Computed values

lithium cobalt aluminum oxide (Li2CoAlO4) (space group C2/m, monoclinic) | r2SCAN+U, harmonic | average force constant of lithium (r²SCAN+U) 59 N/m